When a Ga atom (with a share of the trapped electrons; neighbours O at 1.86, 1.87 and 1.91 Å; nearest metal Ga at 2.40 Å; 2.39 Å from the defect) at interstitial H (charge -1; as a hydroxyl; nearest metals Ga at 2.3 Å, Ga at 2.4 Å, Ga at 2.4 Å, Zn at 2.7 Å and Ga at 3.1 Å) in amorphous Ga-Zn oxide (Ga:Zn = 5:1) is calculated with LAK ΔSCF on r2SCAN geometries (remark: not checked against measurements; a learned potential made the glass; metals trap two of the electrons; includes a lasting rearrangement of the glass; without the cell's charged background, about 0.2 eV higher per unit of positive charge), the Ga 2p core-level binding energy shift relative to the Ga average in the defect-free film is -0.95 eV.
When a Ga atom (neighbours O at 1.83, 1.86 and 1.91 Å; H at 1.60 Å; nearest metal In at 2.94 Å; 1.6 Å from the defect) at an O vacancy with one H 2.0 Å away (charge -1; as H on metal; the missing O was bonded to 3 In and 1 Ga; the metals nearest to the vacant site are Ga at 1.8 Å, In at 1.8 Å, In at 2.2 Å, In at 2.4 Å and Ga at 3.8 Å) in a-In–Ga–Zn–O with cation ratio In:Ga:Zn = 3:2:1 is calculated with r2SCAN ΔSCF (remark: not checked against measurements; a learned potential made the glass; it may ionize in a larger cell; metals trap two of the electrons, and in HSE06 such forms are almost never as stable as charge +1; without the cell's charged background, about 0.2 eV higher per unit of positive charge), the Ga 2p core-level binding energy shift relative to the Ga average in the defect-free film is -0.36 eV.
We ran LAK ΔSCF on r2SCAN geometries on a Ga atom (neighbours O at 1.86, 1.86, 1.86 and 1.87 Å; nearest metal Ga at 2.86 Å; 2.34 Å from the defect) at an O vacancy (charge +2; the missing O was bonded to 1 In and 3 Ga; nearest metals Ga at 2.1 Å, Ga at 2.2 Å, Ga at 2.3 Å, In at 2.5 Å and Ga at 3.1 Å) in a-In–Ga–Zn–O with cation ratio In:Ga:Zn = 1:4:1 (remark: not checked against measurements; a learned potential made the glass; includes a lasting rearrangement of the glass; without the cell's charged background, about 0.2 eV higher per unit of positive charge) and found that its Ga 2p core-level binding energy shift relative to the Ga average in the defect-free film is 0.45 eV.
We ran HSE06 ΔSCF on r2SCAN geometries on a Ga atom (neighbours O at 1.83, 1.83 and 1.94 Å; H at 1.55 Å; nearest metal Zn at 2.78 Å; 1.55 Å from the defect) at interstitial H (charge -1; as H on metal; nearest metals Ga at 1.6 Å, Zn at 2.3 Å, Zn at 2.4 Å, Ga at 2.7 Å and Zn at 3.1 Å) in amorphous In-Ga-Zn oxide (In:Ga:Zn = 1:3:2) (remark: not checked against measurements; a learned potential made the glass; usually not the lowest form at this charge; without the cell's charged background, about 0.2 eV higher per unit of positive charge) and found that its Ga 2p core-level binding energy shift relative to the Ga average in the defect-free film is -0.14 eV.